Calculated properties

| Formula | Symmetry | Case | Functional | Remark | Result | expt. |
|---|---|---|---|---|---|---|
| TiSi (titanium monosilicide) | Cmmm, #65 | - | revPBE | - | mean atomic volume 14.9 Å3/atom | - |
| 1T-TiSSe | P3m1, #156 | 2D sheet, 2 layers | LDA | - | cleavage energy Ecl 0.30 J/m² | - |
| vacancy-ordered double perovskite Rb2WCl6 | Fm-3m | - | r²SCAN | - | a-axis lattice constant 9.953 Å | a = 10 Å (K2PtCl6 type, X-ray powder diffraction) |
| Sb4Se3Te3 | C2/m, #12 | (010)-oriented surface, 8.3 Å film | r²SCAN | doubtful: it includes the strain energy of another functional's geometry | γ_surf 0.19 J/m² | - |
| Ti-W compound TiW2 | Cmmm, #65 | neutral titanium vacancy (VTi), 36-atom cell, W-rich | PBE | - | defect formation energy 3.44 eV | - |
| ZnHfO3 | R3c | - | HSE06@PBE | - | calculated energy gap 5.40 eV | - |
| Al2Ga2Te2SeS | P3m1, #156 | - | PET-OMAD-S+D3(BJ) (machine-learned potential) | - | bulk elastic modulus 36 GPa | - |
| indium gallium antimonide In4GaSb5 | R3m, #160 | (11-20)-oriented surface, 9.1 Å film | PBEsol | - | mean nearest-neighbour (NN) spacing 2.762 Å; film thickness t from the outermost nuclear positions 7.605 Å; min. internuclear distance 2.631 Å | - |
| Cu2NF | P-4m2 | neutral F vacancy, 32-atom cell | PBE | - | DOS within ~0.4 eV of EF 0.380 states/eV per atom | - |
| Sc-Hf-Cu compound ScHfCu2 | P4/mmm, #123 | - | rev-vdW-DF2 | - | DOS within ~0.4 eV of EF 0.995 states/eV per atom | - |
| magnesium hafnium boride MgHfB4 | Pmmm, #47 | neutral antisite magnesium on the hafnium sublattice (MgHf), 24-atom cell | r²SCAN | - | DOS within ~0.4 eV of EF 0.174 states/eV per atom | - |
| Ti-Ta-Ru-Al compound TiTaRu4Al2 | R-3m, #166 | (11-20)-oriented surface, 4.3 Å film | r²SCAN | - | work function 4.65 eV | - |
| CsTlI2 | P-3m1 | - | PBE | - | mean atomic volume 52.3 Å3/atom | - |
| Ti-Ga compound TiGa3 | Pm-3m, #221 | (111)-oriented surface, 4.5 Å film | r²SCAN | - | γ_surf 0.93 J/m² | - |
| magnesium silver copper antimonide Mg2AgCuSb2 | R3m, #160 | manganese incorporated on the copper sublattice (MnCu), 1 in 4 | PBE | - | substitutional energy 0.61 eV | - |
| Ge2SeTe | Cm, #8 | - | LDA | - | calculated energy gap 0.42 eV | - |
| PtAsBr | P3m1, #156 | 2D sheet, 1 layer | PBE+D3(BJ) | - | cleavage energy Ecl 0.42 J/m² | - |
| BiTeI (bismuth tellurium iodide) | - | silicon incorporated on the bismuth sublattice (SiBi) in a sheet, under +0.75% of biaxial strain in its plane, 14.3% Si | HSE06 | - | calculated energy gap between occupied and unoccupied states 0.919 eV; cell spin magnetic moment 1 μ_B; maximum local spin moment 0.208 μ_B | - |
| ZrN (zirconium(III) nitride) | P6_3/mmc, #194 | (10-10)-oriented surface, 11.0 Å film | PBEsol | - | DOS within ~0.2 eV of EF 0.394 states/eV per atom | - |
| Au | Fm-3m | (110) surface, 5.7 Å film | PBE | - | DOS within ~0.2 eV of EF 0.345 states/eV per atom | - |
| Nb-W-Mo compound NbWMo | Cmcm, #63 | (001)-oriented surface, 4.6 Å film | PBE | - | DOS within ~0.2 eV of EF 1.139 states/eV per atom | - |
| MnP-type PdGe | Pnma | (010) surface, 3.6 Å film | PBE | - | work function 4.74 eV | - |
| hafnium zirconium tin sulfide HfZrSn2S8 | C222, #21 | - | PBE | doubtful | hole eff. mass (directional harmonic avg.) 1.112 mₑ | - |
| TiHfCN | I-4m2 | neutral N vacancy (next to 4 Hf and 2 Ti), 32-atom cell, from the pure elements | SCAN | doubtful: it includes the strain energy of another functional's geometry | defect formation energy 3.90 eV | - |
| TaS2 (tantalum disulphide) | R-3m, #166 | - | PBE+D3(BJ) | - | a-axis lattice constant 3.330 Å; unit cell dimension c 35.31 Å | a = 3.34, c = 35.94 Å (delta) |
| palladium nickel germanide PdNiGe2 | P2_1/m, #11 | - | BLYP | doubtful: it includes the strain energy of another functional's geometry | formation enthalpy -0.16 eV per atom | - |
| GeSi2O6 | C222, #21 | - | PBE0 | - | calculated energy gap 7.10 eV | - |
| BiSbSeTe2 | - | neutral antimony vacancy (VSb) in a sheet, 20-atom cell | PBE | doubtful: the moment doesn't fit the electron count, so bands are partly filled on this k-mesh | cell spin magnetic moment 0.555 μ_B; maximum local spin moment 0.044 μ_B | - |
| MoGeSi | I4mm | (110) surface, 11.6 Å film | r²SCAN | - | DOS within ~0.2 eV of EF 0.472 states/eV per atom | - |
| niobium tin platinum sulfide NbSnPtS6 | - | 2D sheet | LDA | doubtful: it includes the strain energy of another functional's geometry | formation enthalpy -0.61 eV per atom | - |
| Cs2InAlBr4Cl2 | I4/mmm, #139 | - | SevenNet-0+D3(BJ) (machine-learned potential) | - | frequency of the highest optical mode at Γ in the computed cell 390.9 cm^-1 | - |
| hafnium zirconium nitride Hf4ZrN5 | I4/m, #87 | neutral nitrogen vacancy (VN) (next to 5 Hf and 1 Zr), 30-atom cell | r2SCAN+rVV10 | - | DOS within ~0.4 eV of EF 0.308 states/eV per atom | - |